crystal & space group & system & theory & result \\
\hline
Ca5P3F & P6_3/mcm, hexagonal & - & r²SCAN + spin-orbit coupling & S_a (undoped, 600 K) 683 μV K⁻¹; S_a (undoped, 900 K) 448 μV K⁻¹; intrinsic c-axis thermopower at 600 K 601 μV K⁻¹; intrinsic c-axis thermopower at 900 K 411 μV K⁻¹ \\
Sr2CuO2Cl2 (strontium copper oxychloride) & I4/mmm, tetragonal & 300 K & r2SCAN meta-GGA & median mean free path Λ of thermal energy carriers 15 nm; median group velocity v_g of the heat carriers 2.8 km s⁻¹; median lifetime of heat-carrying phonons 5.2 ps \\
Ba2GeO4 (barium orthogermanate) & P2_1/c, monoclinic & conduction electrons & r²SCAN + spin-orbit coupling & thermopower at 900 K for a doping level of 1e+18 cm⁻³ -525 μV K⁻¹; thermopower at 900 K for a doping level of 1e+19 cm⁻³ -329 μV K⁻¹; thermopower at 900 K for a doping level of 1e+20 cm⁻³ -150 μV K⁻¹ \\
Li6Pb2O7 & P-1, triclinic & - & r2SCAN meta-GGA & single-axis rms displacement u_rms (Li, 0 K) 0.087 Å; single-axis rms displacement u_rms (Pb, 0 K) 0.030 Å; single-axis rms displacement u_rms (O, 0 K) 0.063 Å \\